Calculated properties

compound	method	result
cubic Si(111)/orthorhombic InVO4(010) heterointerface	r2SCAN+rVV10 with HSE06 band edges	valence offset (film less substrate) 2.52 eV; conduction offset (film less substrate) -1.01 eV
orthorhombic BaCu2Se2(100) grown on tetragonal InGaP2(112) [zincblende (110)]	r2SCAN+rVV10	work of separation 1.29 J/m²; shortest distance across 2.18 Å; interface dipole -0.0959 eV